Within r²SCAN on HSE06 geometries, a N-on-O substitution (N_O) in m-HfO2 (charge 0, spin 1/2, on the O site with 3 Hf at a mean 2.08 Å, about C1 symmetry, nucleus: O with 3 Hf at 2.03 to 2.15 Å, 2.78 Å from the atom with the most spin) (remark: this charge is never the stable one) is found to have a ¹⁷O CQ of 0.81 MHz and an atomic spin population (Voronoi partitioning) of 0.036 electrons.
Within r²SCAN on HSE06 geometries, the Li interstitial (Li_i) in alpha-quartz SiO2 [#154] (charge 0, spin 1/2, about C1 symmetry, nucleus: O with 2 Si at 1.61 to 1.63 Å, 3.29 Å from the atom with the most spin) (remark: this charge is never the stable one; its structure isn't quite that of the measured centre) is found to have a ¹⁷O CQ of -5.29 MHz and an atomic spin population (Voronoi partitioning) of 0.026 electrons.
The O-O pair (O_i–O_i) in sapphire (Al2O3) (charge +1, spin 1/2, about C1 symmetry, nucleus: O with 4 Al at 1.84 to 2.05 Å, 2.25 Å from the atom with the most spin) was studied in r²SCAN on HSE06 geometries, where its ¹⁷O CQ equals 1.68 MHz and its atomic spin population (Voronoi partitioning) equals 0.107 electrons.